Computed values

According to optPBE-vdW, Ba3Mn2S6 (I4/mmm) has a density of states within about 0.4 eV of the Fermi energy of 0.332 states/eV per atom, a spin polarization around the Fermi energy of 75.13 % and a largest atomic spin magnetic moment of 3.578 Bohr magnetons.
According to r2SCAN+D3(BJ)-ATM, In6N3PAs2 (P31m) has a density of states within about 0.4 eV of the Fermi energy of 0.125 states/eV per atom.